Calculated properties

Formula; Theory; Remark; Result
In0.25Al0.75P/Hg0.125Zn0.5Cd0.375S on Ge(110); HSE06 + SOC; this method failed a lab check: barrier for electrons; Ec(second layer) - Ec(first layer) -0.597 eV
Sb2Te(0001)/MgSc2S4(110) junction; r2SCAN+rVV10; this method failed a lab check: work of separation; separation work 0.31 J/m2
Mo0.5W0.5S2 on PtTeSe; r2SCAN+rVV10 with HSE06 band edges; this method failed a lab check: barrier for holes; Ev(bottom layer) - Ev(top layer) 0.406 eV
MoTeS/HfSeS bilayer; r2SCAN+rVV10; -; "binding energy Eb 15.47 meV/Å²; interlayer spacing 3.334 Å; interface dipole 0.028 eV"